an N vacancy with added O near the interface of HfO2 on GaN(0001), 1.5 Å into the GaN from interface 1, the Ga face, (0001), of GaN against HfO2
functional: DFT-r2SCAN
remark: one site in one model; a metastable level in HSE06; its depth differs with its charge; the same calculation in HSE06 missed its lab check
transition level above valence band of GaN (0/-1): 2.30 eV

OsSi (Pm-3m), free-standing [100] nanowire (d = 0.81 nm), 12 atoms per unit cell, composition Os6Si6
functional: DFT-r2SCAN
remark: magnetic here, unlike the bulk, perhaps spuriously
mean change in bond length on relaxing from the ideal cut: -1.9 %
largest distance between nuclei across the wire: 7.0 Å

the reaction cyclo[CH2CH2CH2CH2CH2CH2CHCH]* → cyclo[CH2CH2CH2CHCH2CH2CHCH]* + H* on Ir(100)
functional: RPBE//rev-vdW-DF2
activation barrier from the adsorbed reactant: 1.21 eV
energy of the transition state relative to the gas-phase reactant: 0.61 eV

monoclinic (P21/c) ZrO2 with C on 1.56% of the anion sites and compensating vacancies on 1.56% of the O sites, stress-free, Zr32CO62 cell
functional: r2SCAN+rVV10
density: 5.775 g/cm³
effective polar phonon frequency: 351 cm-1